Crystal	Symmetry	Case	Method	Remark	Result
ordered Mg$_{0.75}$Cd$_{0.25}$S	P$\bar{4}$3m	under biaxial strain of -4.5% in the (111) plane	SevenNet-l3i5 (machine-learned potential)	-	energy relative to the unstrained cell 29.84 meV/atom; mean in-plane stress, positive in tension -4.705 GPa
Ni2Pt2GeSi3	Pm	+0.8% uniaxial strain along [010]	DFT-PBE	-	energy relative to the unstrained cell 0.333 meV/atom; uniaxial stress, positive in tension 0.834 GPa
L12 FeNi$_3$	-	+1.5% uniaxial deformation along [001], cell otherwise fixed	EAM (force field)	-	energy relative to the unstrained cell 2.817 meV/atom; uniaxial stress, positive in tension 5.607 GPa
Ni$_2$AgCu$_3$	Pm	under biaxial strain of +1.2% in the (001) plane	PET-OMat-S (machine-learned potential)	-	energy relative to the unstrained cell 3.002 meV/atom; mean in-plane stress, positive in tension 3.147 GPa
TiSn$_2$S$_4$Se$_2$	P$\bar{3}$m1	under biaxial strain of -1.6% in the (0001) plane	PET-MAD-S 1.6+D3(BJ) (machine-learned potential)	-	energy relative to the unstrained cell 5.810 meV/atom; mean in-plane stress, positive in tension -2.623 GPa
Sn$_2$HfGeSi$_2$N$_8$	Pm	(001) plane strained biaxially by +1.6%, remaining dimensions unchanged	PET-OMAD-S (machine-learned potential)	-	energy relative to the unstrained cell 6.597 meV/atom; mean in-plane stress, positive in tension 4.689 GPa
orthorhombic perovskite BaTiO$_3$	-	(001) plane strained biaxially by -2.4%, remaining dimensions unchanged	DFT-PBEsol	-	energy relative to the unstrained cell 19.95 meV/atom; mean in-plane stress, positive in tension -10.77 GPa
RuCoNiSi6	P3m1	+1.5% biaxial strain in the (0001) plane	PET-OMat-S (machine-learned potential)	-	energy relative to the unstrained cell 3.298 meV/atom; mean in-plane stress, positive in tension 2.681 GPa
CrVO4	P-421m	+1.2% biaxial strain in the (100) plane	PET-OMat-S (machine-learned potential)	-	energy relative to the unstrained cell 2.577 meV/atom; mean in-plane stress, positive in tension 3.292 GPa
BN	Fmm2	under biaxial strain of +1.5% in the (010) plane	GFN1-xTB (tight binding)	-	energy relative to the unstrained cell 13.37 meV/atom; mean in-plane stress, positive in tension 14.85 GPa
Cd2AsBr	P3m1	+1% biaxial strain parallel to (0001), zero out-of-plane strain	DFT-PBE	-	energy relative to the unstrained cell 1.577 meV/atom; mean in-plane stress, positive in tension 0.778 GPa
GeBiSbTe4	R3m	+2% biaxial strain in the (0001) plane	rVV10	-	energy relative to the unstrained cell 4.856 meV/atom; mean in-plane stress, positive in tension 1.225 GPa
HgO	P3$_2$21	under biaxial strain of -1.5% in the (0001) plane	DFT (LDA)	-	energy relative to the unstrained cell 1.369 meV/atom; mean in-plane stress, positive in tension -0.969 GPa
Al$_3$NPAs	P3m1	under biaxial strain of -2.4% in the (0001) plane	DFT-PBEsol	-	energy relative to the unstrained cell 10.30 meV/atom; mean in-plane stress, positive in tension -4.176 GPa
rutile TiO$_2$	-	under biaxial strain of -1.2% in the (100) plane	GFN1-xTB (tight binding)	-	energy relative to the unstrained cell 2.105 meV/atom; mean in-plane stress, positive in tension -3.015 GPa
LiMn$_2$O$_3$	C2/c	under biaxial strain of +1% in the (100) plane	MACE-MPA-0 (machine-learned potential)	not the ground state	energy relative to the unstrained cell 1.256 meV/atom; mean in-plane stress, positive in tension 1.946 GPa